Crystal, System, Method, Remark, Result
Si(111) covered with adsorbed hydrogen, "reaction BCl3(g) + H* → BCl2* + HCl(g) (exchange with a surface group; the two bonds swap partners) at a surface Si atom, 1.15 nm² supercell", transition-state theory on r2SCAN+rVV10, not checked against measurements, "decadic logarithm of the rate of passage over the barrier (s⁻¹ per empty site) starting from gas at 1 Torr and 400 °C -8.0; decadic logarithm of the rate of passage over the barrier (s⁻¹ per empty site) starting from gas at 1 Torr and 600 °C -5.6; decadic logarithm of the rate of passage over the barrier (s⁻¹ per empty site) starting from gas at 1 Torr and 800 °C -4.0; decadic logarithm of the rate of passage over the barrier (s⁻¹ per empty site) starting from gas at 1 Torr and 1000 °C -2.9; log10 k for the surface reaction of the adsorbed reactant (k in s⁻¹, 400 °C) 0.9; log10 k for the surface reaction of the adsorbed reactant (k in s⁻¹, 600 °C) 3.5"
α-cristobalite SiO2(101) with 4.9 Q3 silanols (single Si-OH) per nm², "reaction O-SiMe2(NMe2)* + O3 → O-SiMe(NMe2)(CH2-OOOH)* (oxidant's insertion; following O-H* + SiMe2(NMe2)2 → O-SiMe2(NMe2)* + HNMe2; the grafted Si is bonded to one O of the surface), 1.63 nm² surface cell", transition-state theory on rev-vdW-DF2//r2SCAN+rVV10, not checked against measurements; one determinant describes ozone poorly, "decadic logarithm of the rate per available site in 1/s, from the gas phase over the barrier, at 1 Torr and 100 °C -4.7; decadic logarithm of the rate per available site in 1/s, from the gas phase over the barrier, at 1 Torr and 200 °C -3.2; decadic logarithm of the rate per available site in 1/s, from the gas phase over the barrier, at 1 Torr and 300 °C -2.2; decadic logarithm of the rate per available site in 1/s, from the gas phase over the barrier, at 1 Torr and 400 °C -1.5"
clean Si(001) 2×1, "reaction SiH3CH3(g) → SiH2CH3* + H* (dissociative adsorption) at neighbouring atoms of two dimers in one row (bare Ge and bare Ge), 2.36 nm² surface cell", transition-state theory on rev-vdW-DF2//r2SCAN+rVV10, "r2SCAN+rVV10 missed its lab check on barriers; a state with two lone dangling bonds may have a lower, spin-polarized form", "decadic logarithm of the rate per available site in 1/s, from the gas phase over the barrier, at 1 Torr and 400 °C 0.4; decadic logarithm of the rate per available site in 1/s, from the gas phase over the barrier, at 1 Torr and 600 °C 0.8; decadic logarithm of the rate per available site in 1/s, from the gas phase over the barrier, at 1 Torr and 800 °C 1.1; decadic logarithm of the rate per available site in 1/s, from the gas phase over the barrier, at 1 Torr and 1000 °C 1.3; log10 k (s⁻¹) for barrier crossing from the adsorbed state, 400 °C 7.7; log10 k (s⁻¹) for barrier crossing from the adsorbed state, 600 °C 8.7"